Simulation summary

Formula	Space group	Method	Bulk modulus B_0 [GPa]
Hf2Te2V	I4/mmm, No. 139	r2SCAN+rVV10	53
O6ReSb	R-3, No. 148	r²SCAN	71
spinel CuHf2S4	-	r2SCAN+rVV10	103
Co16MgRu47	Cm, No. 8	r²SCAN	279